DFT results

compound & case & theory & remark & result \\
\hline
($\bar{1}$11)-oriented monoclinic HfO$_2$ with a hydroxylated surface holding 2.3 terminal OH, 2.3 bridged OH and 2.3 H$_2$O per square nanometre & Cl atom (bonded to Hf of the surface; accepting 3 H bonds from O) of reacted HCl (split into Cl (on Hf) and H (on O)), coverage 0.76 per nm² & PBEsol ΔSCF on r2SCAN+rVV10 geometries & not checked against measurements; other products may be lower & chemical shift ΔE$_b$ of the chlorine 2p3/2 binding energy relative to chlorine bonded to hydrogen in HCl vapour -3.96 eV \\
fully oxygen-covered TiN(111), with the O adatoms extending the N sublattice and a third of them carrying H & Cl atom (in Cl5Si2; bonded to Si; one of 5 alike) of the adsorbed product of the step O-H* + Si2Cl6 → O-Si(SiCl3)Cl2* + HCl (SiCl3 = trichlorosilyl), coverage 1.08 per nm² & r2SCAN ΔSCF on r2SCAN+rVV10 geometries & not checked against measurements; an idealized termination; the product may have lower forms; the hole is probably overscreened in this small cell; a charge-transfer final state, so the main line may lie higher & ΔBE(Cl 2p3/2) vs. Cl bonded to Si in Si$_2$Cl$_6$(g) (adsorbate-free surface work function Φ added) -2.35 eV; electronic relaxation part of the work-function-corrected chlorine 2p3/2 XPS shift vs. Cl attached to Si in Si$_2$Cl$_6$ vapour (Φ of the adsorbate-free surface added) -1.20 eV \\
bare AlN(10$\bar{1}$0) surface & Cl atom (in Cl3Si; bonded to Si; Cl-Si 2.02 Å; one of 2 alike) of the adsorbed product of the step Si2Cl6 → SiCl3* + SiCl3* (SiCl3 = trichlorosilyl), coverage 1.08 per nm² & r2SCAN ΔSCF on r2SCAN+rVV10 geometries & not checked against measurements; the product may have lower forms & chemical shift ΔE$_b$ of the chlorine 2p3/2 binding energy relative to chlorine bonded to silicon in Si$_2$Cl$_6$ vapour -1.32 eV; initial-state component of the Cl 2p3/2 binding energy shift with respect to Cl bound to Si in gaseous Si$_2$Cl$_6$ -0.21 eV; final-state component ΔE$_{final}$ of the Cl 2p3/2 shift from Cl bonded to Si in Si$_2$Cl$_6$ gas -1.11 eV \\
hydroxylated monoclinic ZrO2(-111), with 4.5 bridging OH per nm² & Cl atom (in Cl4Ta; bonded to Ta, and to Zr of the surface; accepting an H bond from O; Cl-Ta 2.63 Å, Cl-surface Zr 2.75 Å) of the adsorbed product of the step O-H* + TaCl5 → O-TaCl4* + HCl, coverage 0.75 per nm² & HSE06 ΔSCF on r2SCAN+rVV10 geometries & not checked against measurements; the product may have lower forms & Cl 2p3/2 core-level shift vs. the mean of the 5 Cl atoms bonded to Ta in gas-phase TaCl$_5$ -2.86 eV \\
hydroxylated α-quartz SiO$_2$(10$\bar{1}$0) with 7.6 vicinal silanol groups per nm² & Cl atom (bonded to B; accepting an H bond from O; one of 3 alike) of intact adsorbed BCl3, coverage 0.76 per nm² & PBEsol ΔSCF on r2SCAN+rVV10 geometries & not checked against measurements & chemical shift ΔE$_b$ of the chlorine 2p3/2 binding energy relative to chlorine bonded to boron in BCl$_3$ vapour -1.86 eV \\
bare amorphous Al2O3 & Cl atom (in BCl2; bonded to B) of reacted BCl3 (split into BCl2 (on Al and O) and Cl (on Al)), coverage 0.90 per nm² & r2SCAN ΔSCF on r2SCAN+rVV10 geometries & not checked against measurements; one small patch, and a learned potential made the glass; other products may be lower & chemical shift ΔE$_b$ of the chlorine 2p3/2 binding energy relative to chlorine bonded to boron in BCl$_3$ vapour -1.68 eV; initial-state component of the Cl 2p3/2 binding energy shift with respect to Cl bound to B in gaseous BCl$_3$ -0.82 eV; final-state component ΔE$_{final}$ of the Cl 2p3/2 shift from Cl bonded to B in BCl$_3$ gas -0.86 eV \\
β-Si$_3$N$_4$ (10$\bar{1}$0) facet functionalized with NH$_2$ at 4.5/nm² and NH at 4.5/nm² & Cl atom (bonded to Si; one of 2 alike) of intact adsorbed SiH2Cl2, coverage 0.76 per nm² & PBEsol ΔSCF on r2SCAN+rVV10 geometries & not checked against measurements & chemical shift ΔE$_b$ of the chlorine 2p3/2 binding energy relative to chlorine bonded to silicon in SiH$_2$Cl$_2$ vapour -4.24 eV \\